Computed values

Tl(0001) on V2C(111) (ζ-Fe2N structure) was studied in r²SCAN+rVV10, where its work of separation equals 1.84 J/m², its work of adhesion (at most twice the metal's surface energy) equals 0.938 J/m², its contact angle equals 0 degrees and its spacing equals 1.61 Å.

F-43m GaSb(110) on Fm-3m BaF2(110) was studied in r²SCAN+rVV10 with HSE06 band edges, where its valence offset (film less substrate) equals 6.21 eV and its conduction offset (film less substrate) equals -2.01 eV.

Cu(001) on ZnO(11−20) (wurtzite structure) was studied in r²SCAN+rVV10 with HSE06 band edges, where its electron barrier equals 0.214 eV. Experimentally, Cu on ZnO has a Schottky barrier for electrons of 0.45 eV (300 K, vacuum cleaved, I-V).

rhombohedral CaMgC2O6(10-14) on top of cubic BaTe(100) was studied in r²SCAN+rVV10 with HSE06 band edges, where its valence offset (film less substrate) equals -3.38 eV and its conduction offset (film less substrate) equals 1.77 eV.

Within r²SCAN+rVV10, hexagonal MoS2(0001) with a tetragonal TaMoN(001) overlayer (remark: this method failed a lab check: work of separation) is found to have a work of separation of 0.895 J/m².

Ruddlesden-Popper Ba2ZrS4(101) with a cubic BAs(110) overlayer, coincidence cell 3 was studied in r²SCAN+rVV10, where its work of separation equals 0.876 J/m², its shortest distance across equals 1.92 Å and its interface dipole equals 1.23 eV.

Within HSE06, as a correction to r²SCAN, a (100)-oriented rock-salt BaO surface (space group Fm-3m, cubic) is found to have an ionisation energy by HSE06 of 3.70 eV and an electron affinity by HSE06 of 0.38 eV. Experiment gives BaO (Fm-3m) an ionisation energy of 5 eV (photoemission threshold) and an electron affinity of 1 eV (single crystal, approximate value, optical).

the TiSi2/CdTe(110) contact was studied in r²SCAN with HSE06 band edges (remark: this method failed a lab check: a barrier's change between two contacts on one III–V crystal; this method failed a lab check: a barrier's change between two nitrides or other such compounds on Si or Ge), where its electron barrier equals 0.263 eV and its hole barrier equals 0.980 eV.

Within r²SCAN, the tantalum vanadium carbide TaV2C (space group C2221, orthorhombic) is found to have a formation energy of -0.41 eV/atom.

trigonal Ge2As2Te5(0001) with a hexagonal Yb3Si5(10-10) overlayer was studied in r²SCAN+rVV10 (remark: this method failed a lab check: work of separation), where its work of separation equals 0.898 J/m².

tetragonal WO3(001) with a tetragonal CoPt(001) overlayer was studied in r²SCAN+rVV10 (remark: this method failed a lab check: work of separation), where its work of separation equals 1.60 J/m².

Within r²SCAN+rVV10, tetragonal Sr2ZnN2(110) with a hexagonal SrPd5(10-10) overlayer is found to have a shortest distance across of 2.07 Å and an interface dipole of 2.55 eV.

CuAu(101) on Sb2O3(100) (valentinite structure) was studied in r²SCAN+rVV10 (remark: this method failed a lab check: a work of adhesion's change between two substrates), where its work of separation equals 0.460 J/m², its work of adhesion (at most twice the metal's surface energy) equals 0.459 J/m² and its contact angle equals 132 degrees.

orthorhombic AlInN2(100) [wurtzite (11-20)] on top of cubic NaCl(100) was studied in r²SCAN+rVV10 with HSE06 band edges, where its valence offset (film less substrate) equals 3.11 eV and its conduction offset (film less substrate) equals -1.06 eV.

Within r²SCAN+rVV10 with HSE06 band edges, the cubic Ir(100)/tetragonal CdZnTe2(001) [zincblende (100)] contact (remark: this method failed a lab check: a barrier's change between two metals on one substrate) is found to have an electron barrier of 0.933 eV and a hole barrier of 0.596 eV.

Within r²SCAN+rVV10 with HSE06 band edges, P4/nmm PrOI(001) on F-43m SiGe(110) (remark: 4f levels left out) is found to have a valence offset (film less substrate) of -1.78 eV and a conduction offset (film less substrate) of 1.54 eV.

P-3m1 Pr2O3(0001) on F-43m BAs(111)B was studied in r²SCAN+rVV10, where its work of separation equals 1.33 J/m², its shortest distance across equals 1.34 Å and its interface dipole equals -1.74 eV.

Within r²SCAN, intermetallic Zr4MoZn3 (space group P4/mmm, tetragonal) is found to have a net magnetic moment of 0.00 μB/atom.

Within r²SCAN+rVV10 with HSE06 band edges, rock-salt KI(100) on top of tetragonal SnO2(100) is found to have a valence offset (film less substrate) of 1.69 eV and a conduction offset (film less substrate) of 3.54 eV.

Within r²SCAN with HSE06 band edges, the Ti2AlC/InAlP2(110) contact (remark: this method failed a lab check: a barrier's change between two contacts on one III–V crystal; this method failed a lab check: a barrier's change between two nitrides or other such compounds on Si or Ge) is found to have an electron barrier of 0.936 eV and a hole barrier of 1.30 eV.

Within HSE06 with r²SCAN's spin-orbit shift, a WSSe/CdPSe3 van der Waals heterostructure is found to have a calculated lower sheet's gap of 2.37 eV and a calculated upper sheet's gap of 1.90 eV.

Within r²SCAN+rVV10, cubic TiPtGe(110) with an orthorhombic Pd7Se4(010) overlayer is found to have a shortest distance across of 2.37 Å and an interface dipole of 0.938 eV.

Fm-3m SnF3(100) on I4/mmm Ca4As2O(001) was studied in r²SCAN+rVV10 with HSE06 band edges, where its valence offset (film less substrate) equals -3.05 eV and its conduction offset (film less substrate) equals -0.934 eV.

Within r²SCAN+rVV10 with HSE06 band edges, rock-salt CdO(100) on top of kesterite Cu2ZnSnS4(001) is found to have a valence offset (film less substrate) of -0.582 eV and a conduction offset (film less substrate) of -1.03 eV.

Within r²SCAN+rVV10, tetragonal CuInSe2(101) with a rhombohedral RbDyO2(10-14) overlayer is found to have a work of separation of 0.534 J/m², a shortest distance across of 1.80 Å and an interface dipole of -1.88 eV.

cubic Cu3VS4(110) with a cubic Gd2O3(110) overlayer was studied in r²SCAN+rVV10, where its work of separation equals 1.12 J/m², its shortest distance across equals 1.84 Å and its interface dipole equals -1.44 eV.

Within r²SCAN, amorphous HfO2 with a TcTi overlayer (remark: a learned potential made the glass) is found to have a work function of the parted electrode of 3.82 eV and a unrelaxed work of separation of 3.24 J/m².

Within r²SCAN+rVV10 with HSE06 band edges, ML WSSe (Se side down) contacted by Pd(110) (remark: this method failed a lab check: a barrier's change between two contacts, against spectra) is found to have an electron barrier of 1.23 eV and a hole barrier of 0.696 eV.

a PtSTe/MoxW1−xSe2 (x = 0.25) van der Waals heterostructure was studied in r²SCAN+rVV10 with HSE06 band edges, where its electron barrier from the lower sheet into the upper equals -0.193 eV.

R-3 CrGeTe3(0001) on F-43m BAs(111)B was studied in r²SCAN+rVV10, where its work of separation equals 0.254 J/m² and its shortest distance across equals 3.60 Å.

W(110) on PbWO4(101) (scheelite structure) was studied in r²SCAN+rVV10, where its spacing equals 2.12 Å.

cubic MgAl2O4(100) on top of cubic Si(100), coincidence cell 2 was studied in r²SCAN+rVV10 with HSE06 band edges, where its valence offset (film less substrate) equals -4.32 eV and its conduction offset (film less substrate) equals 1.84 eV.